PBEsol on HSE06 geometries gives Cu on Zn's site next to Li on Zn's site in wurtzite ZnO (P63mc) (charge 0, spin 1, about Cs symmetry, nucleus: Zn with 4 O at 1.96 to 1.97 Å, 3.21 Å from the atom with the most spin, mean of 2 alike) a quadrupole coupling constant of ⁶⁷Zn of 4.11 MHz and a N↑ − N↓ in the atom's Voronoi cell of 0.012 electrons.